Simulation summary

V_O–N complex near the a-Al₂O₃/a-SiO₂ interface, in the amorphous Al₂O₃, 0.6 Å away from interface 1 / TASK (remark: one site in one model; the glass itself may hold the carrier; an unsure charge correction; the same calculation in HSE06 missed its lab check) / transition level above valence band of amorphous Al2O3 (+2/+1): 0.55 eV / transition level above valence band of amorphous Al2O3 (+1/0): 0.39 eV
an O vacancy near the interface of amorphous Al2O3 on amorphous InGaZn4O7, 1.0 Å into the amorphous InGaZn4O7 from interface 1, at a site bonded to 1 Al + 2 Ga + 1 Zn / DFT-HSE06 (remark: one site in one model; one charge is only metastable; the glass itself may hold the carrier; not converged with the cell's size; a lower structure may be missing; this method missed its lab check) / transition level above valence band of amorphous Al2O3 (+2/0): 2.37 eV / transition level below conduction band of amorphous Al2O3 (+2/0): 3.07 eV
interstitial H near the interface of Al2O3 on Si(001), 7.9 Å into the Si from interface 2, the lower (001) face of Si against Al2O3, bonded to 2 Si at charge +1, bonded to 1 Si at charge -1 / DFT-HSE06 (remark: one site in one model; a metastable level; this method missed its lab check) / transition level above valence band of amorphous Al2O3 (0/-1): 4.12 eV / transition level below conduction band of amorphous Al2O3 (0/-1): 1.32 eV